Calculated properties

Calculations on K₃SiTe₃ (010) (space group C2/m) with DFT-r2SCAN yield a γ_surf of 0.2 J m-2.
Calculations on Cs₂FeSe₄V (001) (space group P4₂22) with r2SCAN+rVV10 yield a γ_surf of 0.4 J m-2.
With DFT-r2SCAN, we obtain for Fe₆InSn (213̄0) (space group P6̄m2) a γ_surf of 1.5 J m-2.
With DFT-r2SCAN, we obtain for the (01-12) surface of corundum-type Ti2O3 (space group R-3c) a γ_surf of 1.3 J m-2.
Calculations on Cr₂Zn (112̄0) (space group P3̄m1) with DFT-r2SCAN yield a γ_surf of 1.6 J m-2.
With DFT-r2SCAN, we obtain for ordered ZnSn₀.₅Ge₀.₅P₂ (213) (space group I4̄) (remark: may be polar) a γ_surf of 1.0 J m-2.
Calculations on the (0001) surface of Ni2ScRuO6 (space group R3) with r2SCAN+U yield a γ_surf of 1.2 J m-2.
Calculations on Ca₂O₆RuTc (100) (space group P2₁/c) with DFT-r2SCAN yield a γ_surf of 1.4 J m-2.